Q: What does r²SCAN + Boltzmann transport with a constant mean free path give for Hf2Co (Fd-3m, No. 227) (structure optimized with r2SCAN) (remark: not checked against measurements)?
A: The transverse orbital magnetoresistance Δρ/ρ at Bλ = 100 T nm (averaged over three axes) is 2.2 %, the transverse orbital magnetoresistance Δρ/ρ at Bλ = 1000 T nm (averaged over three axes) is 50 %, the longitudinal orbital magnetoresistance Δρ/ρ at Bℓ = 100 T nm, averaged over three axes is 0.38 % and the longitudinal orbital magnetoresistance Δρ/ρ at Bℓ = 1000 T nm, averaged over three axes is 3.8 %.

Q: What does r²SCAN with spin–orbit coupling + Boltzmann transport with a constant mean free path give for padmaite (BiPdSe) (structure optimized with r2SCAN) (remark: not checked against measurements)?
A: The transverse orbital magnetoresistance Δρ/ρ at Bλ = 100 T nm (averaged over three axes) is 1.9 %, the transverse orbital magnetoresistance Δρ/ρ at Bλ = 1000 T nm (averaged over three axes) is 69 %, the longitudinal orbital magnetoresistance Δρ/ρ at Bℓ = 100 T nm, averaged over three axes is 0.98 % and the longitudinal orbital magnetoresistance Δρ/ρ at Bℓ = 1000 T nm, averaged over three axes is 22 %.

Task: estimate the HSE06 + Boltzmann transport with a constant mean free path result for LaNiGa (P21/c, No. 14) (crystal structure from r²SCAN, cell edges a, b, c in order of increasing length) (remark: not checked against measurements).
Answer: transverse orbital magnetoresistance Δρ/ρ at Bλ = 100 T nm (averaged over three axes) 2.7 %, transverse orbital magnetoresistance Δρ/ρ at Bλ = 1000 T nm (averaged over three axes) 79 %, longitudinal orbital magnetoresistance Δρ/ρ at Bℓ = 100 T nm, averaged over three axes 1.1 % and longitudinal orbital magnetoresistance Δρ/ρ at Bℓ = 1000 T nm, averaged over three axes 20 %

Task: estimate the HSE06 + Boltzmann transport with a constant mean free path result for L21 Cu2TiAl (structure optimized with r2SCAN) (remark: not checked against measurements).
Answer: transverse orbital magnetoresistance Δρ/ρ at Bλ = 100 T nm (averaged over three axes) 0.16 %, transverse orbital magnetoresistance Δρ/ρ at Bλ = 1000 T nm (averaged over three axes) 9.4 %, longitudinal orbital magnetoresistance Δρ/ρ at Bℓ = 100 T nm, averaged over three axes 0.25 % and longitudinal orbital magnetoresistance Δρ/ρ at Bℓ = 1000 T nm, averaged over three axes 14 %

Task: estimate the PBEsol + Boltzmann transport with a constant mean free path result for ScPdGa (Pnma, No. 62) (r2SCAN-relaxed structure, b < a < c) (remark: not checked against measurements).
Answer: transverse orbital magnetoresistance Δρ/ρ at Bλ = 100 T nm (averaged over three axes) 2.2 %, transverse orbital magnetoresistance Δρ/ρ at Bλ = 1000 T nm (averaged over three axes) 50 %, longitudinal orbital magnetoresistance Δρ/ρ at Bℓ = 100 T nm, averaged over three axes 1.0 % and longitudinal orbital magnetoresistance Δρ/ρ at Bℓ = 1000 T nm, averaged over three axes 16 %

Task: estimate the PBEsol + Boltzmann transport with a constant mean free path result for Ta3B2 (P4/mbm) (r2SCAN structure) (remark: not checked against measurements).
Answer: transverse orbital magnetoresistance Δρ/ρ at Bλ = 100 T nm (averaged over three axes) 1.7 %, transverse orbital magnetoresistance Δρ/ρ at Bλ = 1000 T nm (averaged over three axes) 36 %, longitudinal orbital magnetoresistance Δρ/ρ at Bℓ = 100 T nm, averaged over three axes 0.57 % and longitudinal orbital magnetoresistance Δρ/ρ at Bℓ = 1000 T nm, averaged over three axes 7.6 %

Task: estimate the PBEsol + Boltzmann transport with a constant mean free path result for YPdGa2 (Cmcm, No. 63) (r2SCAN cell and atomic positions, with b > c > a) (remark: not checked against measurements).
Answer: transverse orbital magnetoresistance Δρ/ρ at Bλ = 100 T nm (averaged over three axes) 0.86 %, transverse orbital magnetoresistance Δρ/ρ at Bλ = 1000 T nm (averaged over three axes) 27 %, longitudinal orbital magnetoresistance Δρ/ρ at Bℓ = 100 T nm, averaged over three axes 0.34 % and longitudinal orbital magnetoresistance Δρ/ρ at Bℓ = 1000 T nm, averaged over three axes 10 %

Task: estimate the PBEsol + Boltzmann transport with a constant mean free path result for Pt5HgP (P4/mmm, No. 123) (structure optimized with r2SCAN) (remark: not checked against measurements).
Answer: transverse orbital magnetoresistance Δρ/ρ at Bλ = 100 T nm (averaged over three axes) 1.8 %, transverse orbital magnetoresistance Δρ/ρ at Bλ = 1000 T nm (averaged over three axes) 40 %, longitudinal orbital magnetoresistance Δρ/ρ at Bℓ = 100 T nm, averaged over three axes 0.55 % and longitudinal orbital magnetoresistance Δρ/ρ at Bℓ = 1000 T nm, averaged over three axes 13 %

Q: What does r²SCAN + Boltzmann transport with a constant mean free path give for rock-salt YSb (Fm-3m) (r2SCAN structure) (remark: not checked against measurements; without dispersion, so weakly bound layers or chains may lie too far apart)?
A: The transverse orbital magnetoresistance Δρ/ρ at Bλ = 100 T nm (averaged over three axes) is 1.8 %, the transverse orbital magnetoresistance Δρ/ρ at Bλ = 1000 T nm (averaged over three axes) is 100 %, the longitudinal orbital magnetoresistance Δρ/ρ at Bℓ = 100 T nm, averaged over three axes is 0.12 % and the longitudinal orbital magnetoresistance Δρ/ρ at Bℓ = 1000 T nm, averaged over three axes is 1.7 %.

Q: What does r²SCAN with spin–orbit coupling + Boltzmann transport with a constant mean free path give for CaAuGa (Pnma, No. 62) (r2SCAN-relaxed structure, b < a < c) (remark: not checked against measurements)?
A: The transverse orbital magnetoresistance Δρ/ρ at Bλ = 100 T nm (averaged over three axes) is 2.6 %, the transverse orbital magnetoresistance Δρ/ρ at Bλ = 1000 T nm (averaged over three axes) is 50 %, the longitudinal orbital magnetoresistance Δρ/ρ at Bℓ = 100 T nm, averaged over three axes is 0.90 % and the longitudinal orbital magnetoresistance Δρ/ρ at Bℓ = 1000 T nm, averaged over three axes is 17 %.

Task: estimate the PBEsol + Boltzmann transport with a constant mean free path result for BaTl2 (P63/mmc) (r2SCAN structure) (remark: not checked against measurements).
Answer: transverse orbital magnetoresistance Δρ/ρ at Bλ = 100 T nm (averaged over three axes) 7.6 %, transverse orbital magnetoresistance Δρ/ρ at Bλ = 1000 T nm (averaged over three axes) 180 %, longitudinal orbital magnetoresistance Δρ/ρ at Bℓ = 100 T nm, averaged over three axes 2.5 % and longitudinal orbital magnetoresistance Δρ/ρ at Bℓ = 1000 T nm, averaged over three axes 27 %

Task: estimate the LAK + Boltzmann transport with a constant mean free path result for K4Au7Ge2 (R-3m) (r2SCAN structure) (remark: not checked against measurements).
Answer: transverse orbital magnetoresistance Δρ/ρ at Bλ = 100 T nm (averaged over three axes) 1.8 %, transverse orbital magnetoresistance Δρ/ρ at Bλ = 1000 T nm (averaged over three axes) 43 %, longitudinal orbital magnetoresistance Δρ/ρ at Bℓ = 100 T nm, averaged over three axes 1.1 % and longitudinal orbital magnetoresistance Δρ/ρ at Bℓ = 1000 T nm, averaged over three axes 33 %

Q: What does HSE06 + Boltzmann transport with a constant mean free path give for NiAs-type niobium(II) sulfide (structure optimized with r2SCAN) (remark: not checked against measurements; the lattice has imaginary phonons at 295 K in one or more functionals)?
A: The transverse orbital magnetoresistance Δρ/ρ at Bλ = 100 T nm (averaged over three axes) is 1.3 %, the transverse orbital magnetoresistance Δρ/ρ at Bλ = 1000 T nm (averaged over three axes) is 29 %, the longitudinal orbital magnetoresistance Δρ/ρ at Bℓ = 100 T nm, averaged over three axes is 0.43 % and the longitudinal orbital magnetoresistance Δρ/ρ at Bℓ = 1000 T nm, averaged over three axes is 13 %.

Q: What does r²SCAN + Boltzmann transport with a constant mean free path give for Cu5As2 (Ibam, No. 72) (structure optimized with r2SCAN, axes chosen so that b > a > c) (remark: not checked against measurements)?
A: The transverse orbital magnetoresistance Δρ/ρ at Bλ = 100 T nm (averaged over three axes) is 2.7 %, the transverse orbital magnetoresistance Δρ/ρ at Bλ = 1000 T nm (averaged over three axes) is 64 %, the longitudinal orbital magnetoresistance Δρ/ρ at Bℓ = 100 T nm, averaged over three axes is 2.1 % and the longitudinal orbital magnetoresistance Δρ/ρ at Bℓ = 1000 T nm, averaged over three axes is 39 %.

Task: estimate the LAK + Boltzmann transport with a constant mean free path result for Cu2HfIn (Fm-3m, No. 225) (structure optimized with r2SCAN) (remark: not checked against measurements).
Answer: transverse orbital magnetoresistance Δρ/ρ at Bλ = 100 T nm (averaged over three axes) 0.21 %, transverse orbital magnetoresistance Δρ/ρ at Bλ = 1000 T nm (averaged over three axes) 11 %, longitudinal orbital magnetoresistance Δρ/ρ at Bℓ = 100 T nm, averaged over three axes 0.28 % and longitudinal orbital magnetoresistance Δρ/ρ at Bℓ = 1000 T nm, averaged over three axes 13 %

Task: estimate the HSE06 + Boltzmann transport with a constant mean free path result for TlCu2S2 (I4/mmm, No. 139) (structure optimized with r2SCAN) (remark: not checked against measurements).
Answer: transverse orbital magnetoresistance Δρ/ρ at Bλ = 100 T nm (averaged over three axes) 0.77 %, transverse orbital magnetoresistance Δρ/ρ at Bλ = 1000 T nm (averaged over three axes) 34 %, longitudinal orbital magnetoresistance Δρ/ρ at Bℓ = 100 T nm, averaged over three axes 0.44 % and longitudinal orbital magnetoresistance Δρ/ρ at Bℓ = 1000 T nm, averaged over three axes 17 %

Task: estimate the r²SCAN + Boltzmann transport with a constant mean free path result for Au3Zn (Cmce) (r2SCAN structure, axes c < b < a) (remark: not checked against measurements).
Answer: transverse orbital magnetoresistance Δρ/ρ at Bλ = 100 T nm (averaged over three axes) 6.5 %, transverse orbital magnetoresistance Δρ/ρ at Bλ = 1000 T nm (averaged over three axes) 120 %, longitudinal orbital magnetoresistance Δρ/ρ at Bℓ = 100 T nm, averaged over three axes 3.3 % and longitudinal orbital magnetoresistance Δρ/ρ at Bℓ = 1000 T nm, averaged over three axes 43 %

Task: estimate the r²SCAN with spin–orbit coupling + Boltzmann transport with a constant mean free path result for zirconium thallium carbide MAX phase (structure optimized with r2SCAN) (remark: not checked against measurements).
Answer: transverse orbital magnetoresistance Δρ/ρ at Bλ = 100 T nm (averaged over three axes) 2.3 %, transverse orbital magnetoresistance Δρ/ρ at Bλ = 1000 T nm (averaged over three axes) 66 %, longitudinal orbital magnetoresistance Δρ/ρ at Bℓ = 100 T nm, averaged over three axes 0.39 % and longitudinal orbital magnetoresistance Δρ/ρ at Bℓ = 1000 T nm, averaged over three axes 7.3 %

Task: estimate the PBEsol + Boltzmann transport with a constant mean free path result for Ca5Si3 (I4/mcm, No. 140) (structure optimized with r2SCAN) (remark: not checked against measurements; the structure isn't fully relaxed).
Answer: transverse orbital magnetoresistance Δρ/ρ at Bλ = 100 T nm (averaged over three axes) 2.9 %, transverse orbital magnetoresistance Δρ/ρ at Bλ = 1000 T nm (averaged over three axes) 89 %, longitudinal orbital magnetoresistance Δρ/ρ at Bℓ = 100 T nm, averaged over three axes 0.96 % and longitudinal orbital magnetoresistance Δρ/ρ at Bℓ = 1000 T nm, averaged over three axes 12 %

Q: What does LAK + Boltzmann transport with a constant mean free path give for L12 TiPt3 (structure optimized with r2SCAN) (remark: not checked against measurements)?
A: The transverse orbital magnetoresistance Δρ/ρ at Bλ = 100 T nm (averaged over three axes) is 2.6 %, the transverse orbital magnetoresistance Δρ/ρ at Bλ = 1000 T nm (averaged over three axes) is 74 %, the longitudinal orbital magnetoresistance Δρ/ρ at Bℓ = 100 T nm, averaged over three axes is 0.37 % and the longitudinal orbital magnetoresistance Δρ/ρ at Bℓ = 1000 T nm, averaged over three axes is 5.9 %.

Task: estimate the LAK + Boltzmann transport with a constant mean free path result for Y3Ir (Pnma, No. 62) (structure optimized with r2SCAN, axes chosen so that b > a > c) (remark: not checked against measurements).
Answer: transverse orbital magnetoresistance Δρ/ρ at Bλ = 100 T nm (averaged over three axes) 4.7 %, transverse orbital magnetoresistance Δρ/ρ at Bλ = 1000 T nm (averaged over three axes) 97 %, longitudinal orbital magnetoresistance Δρ/ρ at Bℓ = 100 T nm, averaged over three axes 2.2 % and longitudinal orbital magnetoresistance Δρ/ρ at Bℓ = 1000 T nm, averaged over three axes 34 %

Q: What does r²SCAN with spin–orbit coupling + Boltzmann transport with a constant mean free path give for LaOs4B4 (P42/n, No. 86) (structure optimized with r2SCAN) (remark: not checked against measurements)?
A: The transverse orbital magnetoresistance Δρ/ρ at Bλ = 100 T nm (averaged over three axes) is 1.8 %, the transverse orbital magnetoresistance Δρ/ρ at Bλ = 1000 T nm (averaged over three axes) is 57 %, the longitudinal orbital magnetoresistance Δρ/ρ at Bℓ = 100 T nm, averaged over three axes is 0.87 % and the longitudinal orbital magnetoresistance Δρ/ρ at Bℓ = 1000 T nm, averaged over three axes is 21 %.

Q: What does r²SCAN with spin–orbit coupling + Boltzmann transport with a constant mean free path give for Li2Sr3 (P42/mnm) (r2SCAN structure) (remark: not checked against measurements; the structure isn't fully relaxed)?
A: The transverse orbital magnetoresistance Δρ/ρ at Bλ = 100 T nm (averaged over three axes) is 9.7 %, the transverse orbital magnetoresistance Δρ/ρ at Bλ = 1000 T nm (averaged over three axes) is 150 %, the longitudinal orbital magnetoresistance Δρ/ρ at Bℓ = 100 T nm, averaged over three axes is 5.4 % and the longitudinal orbital magnetoresistance Δρ/ρ at Bℓ = 1000 T nm, averaged over three axes is 46 %.

Q: What does HSE06 + Boltzmann transport with a constant mean free path give for Y2Rh3Ge (R-3m, No. 166) (structure optimized with r2SCAN) (remark: not checked against measurements)?
A: The transverse orbital magnetoresistance Δρ/ρ at Bλ = 100 T nm (averaged over three axes) is 0.63 %, the transverse orbital magnetoresistance Δρ/ρ at Bλ = 1000 T nm (averaged over three axes) is 25 %, the longitudinal orbital magnetoresistance Δρ/ρ at Bℓ = 100 T nm, averaged over three axes is 0.42 % and the longitudinal orbital magnetoresistance Δρ/ρ at Bℓ = 1000 T nm, averaged over three axes is 19 %.